First-principles data

| Compound | Symmetry | System | Method | Remark | Result |
|---|---|---|---|---|---|
| cubic Mo₂NbNi | No. 225 | - | PBE | - | density of states within about 0.4 eV of the Fermi level 1.393 states/eV per atom |
| Rh2SiGe | P21/c | 2 + 2 superlattice | RPBE | - | density of states within about 0.4 eV of the Fermi level 0.410 states/eV per atom |
| hexagonal Ni₂SeTe | No. 187 | - | PBE | - | density of states within about 0.4 eV of the Fermi level 0.697 states/eV per atom |
| tetragonal Cr₂TiZrN₄ | No. 123 | 1 + 1 superlattice | LDA | - | density of states within about 0.4 eV of the Fermi level 0.427 states/eV per atom; spin polarisation near the Fermi level 21.00 %; largest spin moment on one atom 2.756 μB |
| monoclinic InNiCuSb | No. 6 | 1 + 1 superlattice | LDA | - | density of states within about 0.4 eV of the Fermi level 0.405 states/eV per atom |
| rhombohedral RuBiO₃ | No. 161 | - | PBE | doubtful | density of states within about 0.4 eV of the Fermi level 0.630 states/eV per atom |
| hexagonal AuPt | No. 187 | - | LDA | - | density of states within about 0.4 eV of the Fermi level 0.614 states/eV per atom |
| orthorhombic PdPtFe₂ | No. 47 | - | revPBE | - | density of states within about 0.4 eV of the Fermi level 0.708 states/eV per atom; spin polarisation near the Fermi level -46.91 %; largest spin moment on one atom 2.928 μB |
| orthorhombic PtNiCo₂Ge₂Si₂ | No. 25 | 1 + 1 superlattice | PBEsol | doubtful | density of states within about 0.4 eV of the Fermi level 0.483 states/eV per atom; spin polarisation near the Fermi level -21.42 % |
| trigonal V₂SSeTe₂ | No. 156 | - | PBE+D3(BJ) | - | density of states within about 0.4 eV of the Fermi level 0.579 states/eV per atom; spin polarisation near the Fermi level -22.78 %; largest spin moment on one atom 0.726 μB |
| cubic BiAgLi₂ | No. 216 | - | r2SCAN | - | density of states within about 0.4 eV of the Fermi level 0.049 states/eV per atom |
| orthorhombic TiTa₃ | No. 65 | - | LDA | - | density of states within about 0.4 eV of the Fermi level 1.559 states/eV per atom |
| Mg3Sb2As2P2 | P-42m | 2 + 2 superlattice | rVV10 | - | density of states within about 0.4 eV of the Fermi level 0.271 states/eV per atom |
| cubic Li₂BSb | No. 225 | - | LDA | doubtful | density of states within about 0.4 eV of the Fermi level 0.237 states/eV per atom |
| trigonal AgCuTa₂S₄ | No. 156 | 2 + 2 superlattice | vdW-DF-cx | - | density of states within about 0.4 eV of the Fermi level 0.105 states/eV per atom |
| In2Ga2Sb3P | P-42m | 2 + 2 superlattice | LDA | - | density of states within about 0.4 eV of the Fermi level 0.056 states/eV per atom |
| tetragonal Al₂Co₄WTi | No. 123 | 2 + 2 superlattice | PBE | - | density of states within about 0.4 eV of the Fermi level 0.672 states/eV per atom; spin polarisation near the Fermi level 33.62 %; largest spin moment on one atom 1.142 μB |
| orthorhombic InAgAu₂ | No. 25 | - | PBE+D4 | - | density of states within about 0.4 eV of the Fermi level 0.262 states/eV per atom |
| PdNiTe2Se2 | P2 | 2 + 2 superlattice | LDA | - | density of states within about 0.4 eV of the Fermi level 0.489 states/eV per atom |
| Hf3Zr3O2 | P321 | 1 + 1 superlattice | PBEsol | - | density of states within about 0.4 eV of the Fermi level 0.613 states/eV per atom |
| orthorhombic PdCo₃ | No. 44 | - | LDA | - | density of states within about 0.4 eV of the Fermi level 1.000 states/eV per atom; spin polarisation near the Fermi level -61.84 %; largest spin moment on one atom 1.729 μB |
| orthorhombic SnPdAg₂ | No. 31 | - | PBE | - | density of states within about 0.4 eV of the Fermi level 0.348 states/eV per atom |
| orthorhombic NbTaAsP | No. 44 | 3 + 3 superlattice | PBEsol | - | density of states within about 0.4 eV of the Fermi level 0.237 states/eV per atom |
| CoIr | P-3m1 | 2 + 2 superlattice | PBEsol | - | density of states within about 0.4 eV of the Fermi level 1.105 states/eV per atom; spin polarisation near the Fermi level -4.36 %; largest spin moment on one atom 1.586 μB; Drude plasma energy (mean over directions) 6.283 eV; Drude plasma energy (in the basal plane) 6.591 eV; Drude plasma energy (along c) 5.616 eV |